Computed values

* MgZnS2 in Pna21, no. 33, neutral sulfur vacancy (site 2 of 2), supercell of 32 atoms: HSE06 computed largest eigenvalue gap in the neighborhood of the Fermi level 3.038 eV, computed occupied-unoccupied gap 3.038 eV
* Ga4GeSb2Te in I-42m, (100) surface, 6.0 Å film: LDA (remark: doubtful: it includes the strain energy of another functional's geometry) E_surf 0.69 J m-2
* ScHf2Zn9 in C2/m, no. 12: HSE06 D(E) averaged from about 0.4 eV below to about 0.4 eV above EF 0.490 states/eV per atom
* TiMoC(11-20) surface in R3m, no. 160, film thickness 4.5 Å: PBEsol+DMFT largest local d moment surviving at long times in the paramagnet 0.255 μ_B, maximum instantaneous local moment of a d shell 1.787 μ_B, quasiparticle mass renormalization 1.230
* Ba2Y2Bi2S in I4/mmm, (100) surface, 5.2 Å film: HSE12s computed E_gap 0.00 eV
* Fr2Ni3Te4 in Fmmm, (110) surface, 5.7 Å film: HISS ionization energy 3.32 eV
* Ca2Ag7Al3 in P2/m, no. 10, neutral calcium-on-silver antisite defect (site 2 of 5), supercell of 24 atoms: r2SCAN D(E) averaged from about 0.4 eV below to about 0.4 eV above EF 0.370 states/eV per atom
* MgTaGe, (001) thin film, thickness: approx. 14 Å, indexing: ordered cell, substitution: In for outermost Mg: HSE06 work function Φ 4.44 eV
* Fe2NiAs(100) surface in I4/mmm, no. 139, film thickness 7.0 Å: TM D(E) averaged from about 0.2 eV below to about 0.2 eV above EF 0.633 states/eV per atom, largest local spin magnetic moment μ_spin 2.920 μ_B
* Ge8Se3STe4, two-dimensional crystal: rMS-RPBEl (remark: doubtful: it includes the strain energy of another functional's geometry) ΔE_mix vs. isostructural 2D Ge2SeTe and 2D Ge2STe 0.200 meV/atom
* AgCu2I4 in I-4, no. 82, neutral silver vacancy, supercell of 35 atoms: AM05 D(E) averaged from about 0.4 eV below to about 0.4 eV above EF 0.876 states/eV per atom
* YPdNiIn, (110) thin film, roughly 9 Å in thickness, outermost In sites occupied by Tl: r2SCAN work function Φ 3.45 eV